First-principles data

bixbyite In2O3, Mg-on-In substitution (Mg_In), +1 charge state, total spin 1, In site with 6 bonds to O averaging 2.19 Å, approximate point group C1 by HSE06 (remark: a lower, rearranged state exists) -> net spin on all the In atoms -0.05 electrons, net spin on all the Mg atoms -0.01 electrons, net spin on all the O atoms 2.06 electrons
cubic InP (F-43m, No. 216), vacancy on the In sublattice (V_In), q = 0, S = 1/2, approximate Cs symmetry by HSE06 (remark: a lower, rearranged state exists; the state is in doubt) -> net spin on all the In atoms 0.64 electrons, net spin on all the P atoms 0.36 electrons